DFT results

- Zr substituting for W adjacent to V_S in free-standing monolayer 2H-WS2: rev-vdW-DF2 (remark: not checked against measurements) formation energy when neutral (from hcp Zr, bcc W and α-S) 2.37 eV
- NO_Se defect in free-standing single-layer 2H-MoSe2: rev-vdW-DF2 (remark: the same atoms are lower as another defect; a lower bound, as the guest's own compounds aren't counted; not checked against measurements) charge-neutral formation energy, Mo-rich limit, with N2 and O2 molecules as the N and O references -0.13 eV, charge-neutral formation energy, Se-rich limit, with N2 and O2 molecules as the N and O references 0.79 eV
- F on Se's site beside a vacancy of Se in the same plane in free-standing monolayer 2H-WSe2: rev-vdW-DF2 (remark: the same atoms are lower as another defect; a lower bound, as the guest's own compounds aren't counted; not checked against measurements) neutral defect formation energy (W-rich, F from F2 gas) 0.62 eV, neutral defect formation energy (Se-rich, F from F2 gas) 2.10 eV
- substitutional Si on the Te site in freestanding 2H-MoTe2 monolayer: rev-vdW-DF2 (remark: not checked against measurements) formation energy when neutral (from diamond-structure Si and solid Te) 1.44 eV
- Ta on Mo's site beside O on S's site in free-standing monolayer 2H-MoS2: HSE06 hybrid DFT (remark: a lower bound, as the guest's own compounds aren't counted; not checked against measurements) neutral defect formation energy under Mo-rich conditions (Ta referenced to bcc Ta, O to O2 gas) -3.19 eV, neutral defect formation energy under S-rich conditions (Ta referenced to bcc Ta, O to O2 gas) -4.65 eV
- an adatom of F on free-standing monolayer InSe: HSE06 hybrid DFT (remark: the same atoms are lower as another defect; not checked against measurements) E_f(q = 0), F2 gas reference -1.34 eV
- S-substitutional Au in freestanding ML 1T-SnS2: r2SCAN+rVV10 (remark: depends on the cell's size; a lower bound, as the guest's own compounds aren't counted; not checked against measurements) formation energy of the neutral defect under Sn-rich conditions, with μ_Au referenced to fcc Au 1.82 eV, formation energy of the neutral defect under S-rich conditions, with μ_Au referenced to fcc Au 2.51 eV
- Na_B defect in a freestanding h-BN monolayer: HSE06 hybrid DFT (remark: not checked against measurements) neutral formation energy E_form (μ_Na from bcc Na, μ_B from α-B) 7.61 eV